Relaxed structures from a DFT study of interstitial Ag in MgZnO2 (Pmc21)

They can include metastable forms and reference structures, such as a clean host or a free molecule. Learned potentials proposed many of the starting structures, and made any amorphous part.

A periodic cell (AgMg16O32Zn16, charge +1), relaxed in HSE06:
65
Lattice="-6.5291 5.614 5.1527 -6.5291 5.614 -5.1527 -6.5291 -5.614 5.1527" pbc="T T T"
Mg -9.794 4.672 -2.556
Mg -6.603 4.712 -2.596
O -4.99 3.708 -2.214
O -8.173 3.786 -1.96
O -9.795 6.55 -1.971
Zn -5.066 3.722 -0.26
Mg -6.52 0.988 -0.008
Mg -3.265 0.971 0.034
Zn -11.432 3.8 0.015
Zn -8.156 3.8 0.015
Mg -9.794 6.549 0.002
Mg -13.108 6.562 0.064
Zn -11.542 9.296 0.278
Mg -9.794 1.161 0.418
O -4.895 1.923 0.609
O -13.102 4.693 0.632
O -9.794 4.698 0.64
O -6.485 4.693 0.633
O -11.437 7.406 0.601
O -13.116 10.366 0.612
O -11.531 1.956 0.651
O -8.058 1.955 0.65
Mg -6.457 -0.902 2.556
Zn -11.522 1.967 2.611
Zn -8.067 1.966 2.611
Mg -13.124 4.665 2.618
Mg -9.794 4.667 2.61
Mg -6.465 4.666 2.618
Zn -11.442 7.39 2.578
Zn -14.746 7.503 2.631
Mg -9.795 -0.935 2.742
Zn -14.662 1.86 2.657
Zn -4.926 1.86 2.657
O -8.07 -1.906 2.937
O -9.795 1.062 2.939
O -4.886 -1.828 3.192
O -13.057 0.928 3.245
O -6.532 0.928 3.245
O -11.457 3.818 3.206
O -8.132 3.818 3.206
O -13.104 6.538 3.183
O -9.795 6.538 3.221
O -14.72 3.757 3.346
O -4.869 3.757 3.346
O -16.324 6.693 3.488
Mg -16.323 4.825 3.78
Zn -7.992 -1.892 4.892
O -9.793 -0.888 4.87
Mg -9.794 1.047 4.976
Mg -6.538 -4.626 5.145
Mg -13.009 0.949 5.216
Zn -11.397 3.764 5.181
Zn -8.191 3.764 5.181
Zn -14.575 3.683 5.434
O -8.164 -3.692 5.761
O -14.68 1.792 5.753
O -11.378 1.876 5.772
O -8.21 1.876 5.772
O -16.323 4.733 5.752
O -9.794 4.728 5.788
O -13.001 4.752 5.764
Ag -9.793 -1.881 6.757
Zn -14.676 1.776 7.73
Zn -11.371 1.889 7.784
O -13.014 0.924 8.336

A periodic cell (AgMg16O32Zn16, charge +2, atomic moments summing to 0.9 μB), relaxed in r2SCAN with forces of up to 0.14 eV/Å left:
65
Lattice="-6.5291 5.614 5.1527 -6.5291 5.614 -5.1527 -6.5291 -5.614 5.1527" pbc="T T T"
Mg -6.552 4.642 -2.532
O -4.922 3.547 -2.045
O -9.759 6.52 -1.997
O -8.188 3.783 -1.944
Mg -9.763 6.498 -0.058
Zn -11.522 9.419 -0.096
Mg -3.24 0.992 -0.028
Zn -4.917 3.743 0.021
Zn -11.42 3.759 0.013
Zn -8.179 3.754 0.034
Mg -12.993 6.634 0.02
Mg -9.777 0.927 0.059
Mg -12.993 0.965 0.105
Mg -6.546 0.951 0.09
O -8.162 1.877 0.635
O -4.885 1.871 0.56
O -13.077 4.737 0.561
O -9.799 4.698 0.642
O -6.522 4.745 0.564
O -11.376 1.89 0.659
O -11.284 7.541 0.696
O -13.041 10.33 0.668
Zn -14.676 1.84 2.534
Zn -4.855 1.832 2.548
Mg -13.127 4.642 2.521
Mg -6.452 4.673 2.532
Mg -3.285 -0.958 2.552
Mg -6.61 -0.947 2.632
Zn -8.014 2.04 2.588
Zn -11.466 2.054 2.612
Mg -9.775 4.704 2.604
Zn -11.636 7.218 2.681
Zn -14.724 7.528 2.66
Ag -10.248 -0.392 3.022
O -8.257 -1.965 3.111
O -14.718 3.714 3.131
O -4.868 3.717 3.121
O -9.767 6.662 3.106
O -4.93 -1.815 3.191
O -13.016 0.94 3.206
O -6.5 0.949 3.207
O -11.467 3.907 3.195
O -8.093 3.907 3.189
O -16.312 6.505 3.219
O -13.208 6.435 3.284
O -9.7 1.492 3.388
Zn -8.182 -1.836 5.107
Zn -14.599 3.817 5.064
Mg -13.078 1.032 5.186
Zn -11.436 3.808 5.182
Zn -8.14 3.796 5.167
Mg -9.747 1.14 5.348
O -8.131 -3.721 5.705
O -9.809 -0.83 5.683
O -9.783 4.74 5.732
O -11.462 1.936 5.812
O -8.053 1.94 5.84
O -16.341 4.612 5.797
O -13.072 4.709 5.823
O -14.783 1.941 5.869
Mg -16.286 2.99 6.987
Mg -9.794 -0.951 7.694
Zn -11.353 1.935 7.79
Zn -14.42 1.718 7.911
O -12.868 0.849 8.445
